Calculated properties

At the HSE06 level, a vacancy on the Ga site near the interface of HfO2 and GaN (0001) (GaN side of interface 2, the N-face (000-1) of GaN facing HfO2, 4.2 Å in, 4 N neighbours) (remark: one site in one model; this method missed its lab check) shows an isotropic N-14 hyperfine coupling of the atom with the most spin (charge state -2) of 37.2 MHz.

At the HSE06 level, an Al vacancy near the interface of Si3N4 on polar Al0.25Ga0.75N surfaces (Al0.25Ga0.75N side of interface 2, the N-face (000-1) of Al0.25Ga0.75N facing Si3N4, 3.9 Å in, 4 N neighbours) (remark: one site in one model; this method missed its lab check) shows an isotropic N-14 hyperfine coupling of the atom with the most spin (charge state 0) of 11.7 MHz.